Simulation summary

DFT (r2SCAN) run on Si2CGe in P63mc, #186 finished: resistivity from phonons at 300 K (in the basal plane) = 45.52 μΩ cm, resistivity from phonons at 300 K (along c) = 120.3 μΩ cm, electron-phonon coupling constant λ = 0.365, electrons' mean free path at 300 K = 7.166 nm